At the r2SCAN+rVV10 level, a free-standing (-111) film of 6 cation layers cut from monoclinic (P21/c) HfO2 (with 2 H2O taken up on each face per 44 Å² cell) (remark: not checked against measurements) shows a surface stress along the cell's 6.69 Å edge (positive if tensile) of 1.80 N/m, a surface stress perpendicular to the cell's 6.69 Å edge (positive if tensile) of 2.11 N/m and a magnitude of the shear surface stress along the cell's 6.69 Å edge of 0.68 N/m.